Simulation summary

Task: estimate the DD-PBE0 on HSE06 geometries result for C on B's site next to a vacancy of B in BN (space group F-43m) (charge 0, spin 1, about Cs symmetry, nucleus: B with 4 N at 1.51 to 1.58 Å, 1.51 Å from the atom with the most spin).
Answer: isotropic ¹¹B hyperfine coupling a -8.34 MHz, axial ¹¹B hyperfine coupling b (A∥ = a + 2b) 1.15 MHz, quadrupole coupling eQVzz/h of ¹¹B -0.52 MHz and net spin on the atom (in its Voronoi cell) -0.007 electrons